Computed values

When a C–C defect pair (CAs–CAs) in CuAu-I ordered In$_{0.5}$Ga$_{0.5}$As (net charge +2 e, In/Ga ordering on alternate (001) planes, unlike the near-random real alloy) is calculated with DFT (r2SCAN) (remark: such values missed their lab check; one k-point can split like atoms by about 0.3 eV), the initial-state As 3d binding-energy shift from the perfect crystal (one atom 3.5 Å from the defect's centre) is 0.55 eV, the initial-state As 3d binding-energy shift from the perfect crystal (one atom 3.8 Å from the defect's centre, the lower in value of 2 sorts there) is 0.26 eV, the initial-state As 3d binding-energy shift from the perfect crystal (one atom 3.8 Å from the defect's centre, the higher in value of 2 sorts there) is 0.59 eV, the initial-state As 3d binding-energy shift from the perfect crystal (one atom 4.2 Å from the defect's centre) is 0.30 eV, the initial-state As 3d binding-energy shift from the perfect crystal (mean over 2 atoms 4.8 Å from the defect's centre) is 0.30 eV and the initial-state As 3d binding-energy shift from the perfect crystal (one atom 5.0 Å from the defect's centre) is 0.55 eV.